First-principles data

According to r²SCAN, Ar at the Σ17 (530)[001] symmetric tilt grain boundary in bcc Mo (one solute atom per 0.87 nm²) (remark: not checked against measurements) has a FS segregation energy with the solute in its most stable site on either fracture surface, substitutional site in bulk Mo as zero (negative = bound) of -8.64 eV.